Computed values

## monoclinic Al5N2PSbAs in Cm
OFR2 results
remark: doubtful: it includes the strain energy of another functional's geometry
formation energy referenced to the Imm2 phases of Al5N2PAs2 and Al5N2PSb2: 18.27 meV/atom

## monoclinic Au6Pd2Cr in C2/m
LDA results
remark: not the ground state; doubtful: it includes the strain energy of another functional's geometry
heat of formation: 0.03 eV/atom

## monoclinic GaIn2PAs2 in Pm, neutral P on the As site (P_As) (site 1 of 4), 24-atom simulation cell
HSE06 results
computed largest energy gap near the Fermi level: 0.699 eV
computed energy of the lowest unoccupied state relative to the highest occupied state: 0.699 eV

## La3Tl4Sn2 in C2/m
r²SCAN results
mean atomic volume: 30.7 Å3/atom

## (010) monoclinic Zn4HgS3Te2 surface in Cm, 8.1 Å slab
PBEsol results
VBM depth below vacuum: 5.61 eV

## orthorhombic TiZrN in Pmmn, Hf substituting for Zr (Hf_Zr), 12.5% Hf-doped
rVV10 results
DOS within ~0.4 eV of E_F: 0.707 states/eV per atom

## Zr3C2Sn MAX phase, Hf substituting for Zr (Hf_Zr) (3-fold site), substitution level 1/18
MS-PBEl results
remark: doubtful: it includes the strain energy of another functional's geometry
energy of substitution: 0.07 eV

## tetragonal AgAuZr2 in P4/mmm, neutral Zr-site vacancy (V_Zr), 32-atom supercell, referenced to the pure elements
PBEsol results
formation enthalpy: 2.04 eV

## Sn2Al2Ba3, (100) thin film, thickness ~11 Å, In replacing the outermost Al atoms
HISS results
DOS within ~0.2 eV of E_F: 0.865 states/eV per atom

## Au3Zn13 in Amm2, neutral N interstitial, 32-atom cell, Zn-rich
HSE06 results
remark: doubtful: it includes the strain energy of another functional's geometry
formation enthalpy: 1.52 eV

## monoclinic TaGaO4 in C2/m
PBEsol results
θ_D from the mean sound velocity: 411.9 K

## Pd2OCl2 in I41/amd
r²SCAN results
heat of formation: -0.62 eV/atom

## HoSF in P4/nmm
HSE06 results
largest local spin magnetic moment μ_spin: 3.945 Bohr magnetons

## orthorhombic Cu2Rh4B3 in Amm2, neutral Rh-site vacancy (V_Rh) (site 2 of 4), 36-atom simulation cell
BEEF-vdW results
DOS within ~0.4 eV of E_F: 0.312 states/eV per atom

## ScCu9Ga2 in R-3m, Al substituting for Ga, 1 in 8
PBEsol results
cell length a: 4.818 Å
unit-cell parameter c: 23.51 Å
⟨d_NN⟩ (dopant site, 16-fold coordination): 2.862 Å
ΔV/V (per-atom volumes): -0.124 %

## (100) orthorhombic Mg5Sb surface in Cmmm, 4.4 Å slab
r2SCAN+D3(BJ) results
γ_surf: 0.81 J/m^2

## (10-10) hexagonal CdCuGd surface in P-62m, 19.2 Å slab
HSE06 results
computed band gap: 0.00 eV

## monoclinic TiZr4HfN6 in Pm
r²SCAN results
cell length a: 5.546 Å
lattice parameter b: 3.200 Å
unit-cell parameter c: 7.834 Å

## orthorhombic Pd7MgTe2 in Fmmm
r²SCAN results
DOS within ~0.4 eV of E_F: 0.444 states/eV per atom

## NiAs-type AlP in P63/mmc
OFR2 results
mean atomic volume: 16.0 Å3/atom

## (110) tetragonal CuNi2Ti surface in P4/mmm, 6.4 Å slab
r²SCAN results
work function: 4.68 eV

## CdHgS2 in Pmc21, Sb substituting for S (site 2 of 2), 1 in 16
PBEsol results
computed energy of the lowest unoccupied state relative to the highest occupied state: 0.000 eV

## Sr2Sn in Pnma, (001) surface, 10.0 Å film
HSEsol results
electron affinity (EA): 2.24 eV

## (010) monoclinic LaO2 surface in C2/m, 8.2 Å slab
PET-OMAD-S+D3(BJ) (machine-learned potential) results
γ_surf: 0.93 J/m^2